DFT results

trigonal NbCu2P2 [P-3m1, #164]
functional: r2SCAN
mass density: 6.43 g cm⁻³
energy relative to competing phases: 129 meV per atom
E_coh: 4.59 eV/atom
DOS at the Fermi level: 0.28 per eV per atom

tetragonal ThNCl (thorium nitride chloride) [P4/nmm, #129]
functional: r²SCAN+rVV10
mass density: 8.10 g cm⁻³
energy relative to competing phases: -327 meV per atom
E_coh: 6.67 eV/atom

orthorhombic LiPO3 (lithium metaphosphate) [Ama2, #40]
functional: r²SCAN+rVV10
mass density: 2.08 g cm⁻³
E_coh: 5.20 eV/atom
measured: LiPO3 (monoclinic, P2/c): density 2.461 g/cm³

LaPtTl [P-62m]
functional: r2SCAN
mass density: 12.14 g cm⁻³
energy relative to competing phases: -18 meV per atom
E_coh: 4.83 eV/atom
DOS at the Fermi level: 0.68 per eV per atom

RhCuAs4 [P2/m]
functional: r²SCAN+rVV10
mass density: 7.31 g cm⁻³
E_coh: 3.91 eV/atom
DOS at the Fermi level: 0.395 per eV per atom

tetragonal LaIr2Ga2 [P4/nmm, #129]
functional: PBE
mass density: 11.40 g cm⁻³
energy relative to competing phases: -35 meV per atom
E_coh: 5.55 eV/atom
DOS at the Fermi level: 0.44 per eV per atom

orthorhombic KOH (potassium hydroxide) [Cmc21, #36]
functional: r²SCAN+rVV10
mass density: 2.35 g cm⁻³
measured: KOH (α, P21/m): density 2.12 g/cm³ (298 K)

Pd2CuAg7 [Pm]
functional: r2SCAN
mass density: 10.57 g cm⁻³
energy relative to competing phases: 37 meV per atom
E_coh: 3.25 eV/atom
DOS at the Fermi level: 0.28 per eV per atom

rhombohedral K2TiTeO6 [R3, #146]
functional: r2SCAN
mass density: 3.94 g cm⁻³
energy relative to competing phases: -13 meV per atom
E_coh: 4.69 eV/atom

rhombohedral Ge8H [R-3m, #166], no spin
functional: r2SCAN
mass density: 4.89 g cm⁻³
E_coh: 3.53 eV/atom
DOS at the Fermi level: 0.287 per eV per atom

hexagonal CsScTe2 [P63/mmc, #194]
functional: r²SCAN+rVV10
mass density: 5.09 g cm⁻³
energy relative to competing phases: -36 meV per atom
E_coh: 3.99 eV/atom

tetragonal Mg2BiI [I-42d, #122]
functional: r²SCAN+rVV10
mass density: 4.34 g cm⁻³
energy relative to competing phases: 156 meV per atom
E_coh: 2.40 eV/atom

orthorhombic Rb2Cu9S6 [Pmm2, #25]
functional: r2SCAN
mass density: 4.98 g cm⁻³
energy relative to competing phases: 59 meV per atom
E_coh: 3.64 eV/atom
DOS at the Fermi level: 0.25 per eV per atom

BaLu2Te4 [Pnma]
functional: r²SCAN+rVV10
mass density: 6.98 g cm⁻³
energy relative to competing phases: -43 meV per atom
E_coh: 4.81 eV/atom

orthorhombic ZrGe2 (zirconium digermanide) [Cmcm, #63]
functional: BEEF-vdW
mass density: 7.03 g cm⁻³
DOS at the Fermi level: 0.25 per eV per atom

rhombohedral BaInGeH [R3m, #160]
functional: r²SCAN+rVV10
mass density: 5.57 g cm⁻³
E_coh: 3.29 eV/atom
DOS at the Fermi level: 0.034 per eV per atom